Sc2Ti2N3 in C2/m was studied in r²SCAN, where its shear modulus equals 138 GPa and its elastic modulus equals 332 GPa.
Within r²SCAN+rVV10, MoTcBr7 in P21/m is found to have a computed electronic band gap of 0.77 eV.
Sc2Te2Se in R-3m was studied in r²SCAN+rVV10, where its formation energy from the elements equals -1.55 eV atom⁻¹.
Within diffusion Monte Carlo on cohesion (with LDA's fixed nodes, against r²SCAN), As2O3F4 in C2/c is found to have a ΔE_coh (DMC − DFT) of 0.05 eV atom⁻¹.
Within r²SCAN, NiGe6 in P-3m1 is found to have a ρ of 5.76 g/cm^3, a signed distance to the hull of all other phases (positive above) of 48 meV per atom, an atomization energy per atom of 4.02 eV atom⁻¹ and a DOS at the Fermi level of 0.17 per eV per atom.
MnZn2P2 in P-4m2 was studied in r²SCAN+rVV10, where its ρ equals 4.69 g/cm^3 and its atomization energy per atom equals 3.15 eV atom⁻¹.
C3Sb5As in P-1 was studied in r²SCAN+rVV10, where its formation energy from the elements equals 0.03 eV atom⁻¹.
Within r²SCAN, ReFe in P4/nmm is found to have a magnetic moment per atom of 1.38 μB per atom.